{"formula": "amorphous Si3N4 surface with 4.3 NH2 and 4.3 NH groups per nm²", "case": "surface N atom (bonded to 2 H and Si, and to Ga of the adsorbate; 0.8 Å below the adsorbate-free surface's top heavy atom) beside intact adsorbed GaEt3, at a coverage of 0.86/nm²", "xc": "r²SCAN+rVV10", "remark": "one small patch, and a learned potential made the glass; the surface is metastable, as it has a lower form", "d_N-H [angstrom]": 1.02, "d_N-Si [angstrom]": 1.80, "distance from surface N to the bonded Ga atom of the adsorbate [angstrom]": 2.15}
{"formula": "a-SiO2 (4.1 OH/nm²)", "case": "N atom (in C6H20AlN3; bonded to H, 2 C and Al) of reacted Al(NMe2)3 (turned into C6H20AlN3 (with H2 from the slab, on O)), at a coverage of 0.69/nm²", "xc": "r²SCAN+rVV10", "remark": "one small patch, and a learned potential made the glass; the surface is metastable, as it has a lower form; other products may be lower", "d_N-H [angstrom]": 1.02, "d_N-C [angstrom]": 1.49, "d_N-Al [angstrom]": 1.99, "height relative to the topmost heavy atom of the surface before adsorption [angstrom]": -0.5}